Calculations on TaTiC2 (P4/mmm) (uniaxial strain ε = +1.6% along [100]) with SCAN yield an average DOS within approximately ±0.2 eV of the Fermi level of 0.281 states/eV per atom and a Fermi-surface average of vF of 7.396 10⁵ m/s. Calculations on WPb2 (P6222) (biaxially strained by -2% in the (0001) plane) with DFT (PBEsol) yield an average DOS within approximately ±0.2 eV of the Fermi level of 0.563 states/eV per atom, an energy relative to the unstrained structure of 8.305 meV per atom and an average in-plane stress (tensile positive) of -3.376 GPa. With DFT (PBEsol), we obtain for BiO2 (P42/mnm) (uniaxial strain ε = +1.2% along [001]) an average DOS within approximately ±0.2 eV of the Fermi level of 0.371 states/eV per atom, an energy relative to the unstrained structure of 0.950 meV per atom and an applied uniaxial stress (σ > 0 for tension) of 1.974 GPa. Calculations on cubic Laves phase NbCr2 with DFT (PBE) yield an average DOS within approximately ±0.2 eV of the Fermi level of 1.122 states/eV per atom. With rev-vdW-DF2, we obtain for MoAlB MAB phase (external pressure of 5 GPa) an average DOS within approximately ±0.2 eV of the Fermi level of 0.230 states/eV per atom. With DFT (PBEsol), we obtain for a 2D slab of Pb3GeSSe7 an average DOS within approximately ±0.2 eV of the Fermi level of 0.316 states/eV per atom. Calculations on NbCrPb (P-62m) with DFT (PBEsol) yield an average DOS within approximately ±0.2 eV of the Fermi level of 0.841 states/eV per atom, a spin polarisation of the electronic states near the Fermi level of -14.89 % and a highest spin magnetic moment among all atomic sites of 2.453 μ_B. Calculations on SrCaNi4As4 (C2/m) (uniaxial strain ε = +2% along [100]) with DFT (PBE) yield an average DOS within approximately ±0.2 eV of the Fermi level of 0.540 states/eV per atom. With DFT (PBE), we obtain for dyscrasite (Ag3Sb) (Pmm2) (biaxially strained by +0.5% in the (001) plane) an average DOS within approximately ±0.2 eV of the Fermi level of 0.299 states/eV per atom and a Fermi-surface average of vF of 9.263 10⁵ m/s. Calculations on Ti2PtNiSi4 (Pm) (biaxially strained by +1.6% in the (001) plane) with DFT (PBE) yield an average DOS within approximately ±0.2 eV of the Fermi level of 0.378 states/eV per atom, an energy relative to the unstrained structure of 4.021 meV per atom and an average in-plane stress (tensile positive) of 2.961 GPa. Calculations on Ba2FeTaO6 (P4/mmm) (-2% biaxial strain in the (001) plane) with vdW-DF-cx (remark: not the ground state) yield an average DOS within approximately ±0.2 eV of the Fermi level of 0.227 states/eV per atom, a spin polarisation of the electronic states near the Fermi level of -54.27 % and a highest spin magnetic moment among all atomic sites of 3.343 μ_B. Calculations on LaRhGe3 (I4mm) (+1.2% biaxial strain in the (110) plane) with AM05 yield an average DOS within approximately ±0.2 eV of the Fermi level of 0.329 states/eV per atom. With PW91, we obtain for TiWRu2 (P4/mmm) (biaxially strained by -1.5% in the (001) plane) an average DOS within approximately ±0.2 eV of the Fermi level of 0.702 states/eV per atom and a Fermi-surface average of vF of 4.759 10⁵ m/s. Calculations on In2AlAsSb2 (F222) (biaxially strained by -1.5% in the (001) plane) with DFT-LDA yield an average DOS within approximately ±0.2 eV of the Fermi level of 0.397 states/eV per atom. With r2SCAN meta-GGA, we obtain for NbMoSe4 (P-6m2) an average DOS within approximately ±0.2 eV of the Fermi level of 0.447 states/eV per atom. With DFT (PBE), we obtain for Au (uniaxial strain ε = +1.6% along [001]) an average DOS within approximately ±0.2 eV of the Fermi level of 0.293 states/eV per atom, a Fermi-surface average of vF of 13.29 10⁵ m/s, an energy relative to the unstrained structure of 0.485 meV per atom and an applied uniaxial stress (σ > 0 for tension) of 0.548 GPa.